Simulation summary

r²SCAN run on a-InGaZnO4 obtained at a quenching rate of 3 K ps⁻¹, O atom (bonded to 2 In, 1 Ga and 1 Zn; 3.19 Å from the defect) at interstitial H (charge +1; as a hydroxyl; nearest metals Zn at 2.3 Å, Ga at 2.4 Å, Zn at 2.4 Å, In at 2.6 Å and Zn at 2.7 Å) (remark: such values missed their lab check; a learned potential made the glass) finished: ¹⁷O NMR quadrupolar coupling parameter C_Q = -2.93 MHz, quadrupolar asymmetry parameter ηQ = 0.55
B3LYP-D4/C-PCM run on second intermediate in the aqueous cleavage of the Ge-Si bond of Ge(OSiH3)(SiH3)2-SiH3 (a cluster model of SiGe under its native oxide) by F⁻, 3 further explicit waters, etchant at 1 mol/L, associative path; at this point: with the bond broken and a new group on the center finished: distance between the central Ge and the leaving Si = 3.995 Å, internuclear separation R(Ge–F) of the new bond = 1.880 Å, new bond–leaving group bond angle = 128 deg